lanthanum rhodium silicide (LaRhSi) [P4/nmm]
functional: r²SCAN
interband imaginary permittivity ε″ at 3 eV: 17
interband imaginary permittivity ε″ at 5 eV: 8.2

RhAuZn [P63/mmc]
functional: r²SCAN
interband imaginary permittivity ε″ at 3 eV: 9.8
interband imaginary permittivity ε″ at 5 eV: 5.2

NbPdSi [P21/m]
functional: r²SCAN
interband imaginary permittivity ε″ at 0.5 eV: 67
interband imaginary permittivity ε″ at 0.75 eV: 41
interband imaginary permittivity ε″ at 1 eV: 30
interband imaginary permittivity ε″ at 1.25 eV: 24
interband imaginary permittivity ε″ at 1.5 eV: 23
interband imaginary permittivity ε″ at 2 eV: 24

Pd4Bi3 [I4/mmm]
functional: r²SCAN
interband imaginary permittivity ε″ at 0.5 eV: 114
interband imaginary permittivity ε″ at 0.75 eV: 69
interband imaginary permittivity ε″ at 1 eV: 42
interband imaginary permittivity ε″ at 1.25 eV: 28
interband imaginary permittivity ε″ at 1.5 eV: 24
interband imaginary permittivity ε″ at 2 eV: 19